DFT results

LMBJ predicts that K4Au2PBi (Amm2) (+1% uniaxial strain along [100]) (remark: doubtful) has a harmonic mean of the directional hole effective masses of 1.930 m0.
PBEsol gives S2 Sc2 Se1 (Immm) (+4.5% [001]/[100] shear strain) a harmonic mean of the directional hole effective masses of 0.319 m0, an energy difference ΔE with respect to the unstrained lattice of 6.398 meV atom⁻¹ and a τ of 2.068 GPa.
PBEsol gives ordered Ga0.25Al0.75P0.5Sb0.5 (Amm2) a harmonic mean of the directional hole effective masses of 0.204 m0.
r2SCAN+rVV10 predicts that Cd1 O8 S2 Sr1 (R-3) (with the lattice vectors of SrMgS2O8) (remark: doubtful) has a harmonic mean of the directional hole effective masses of 2.835 m0.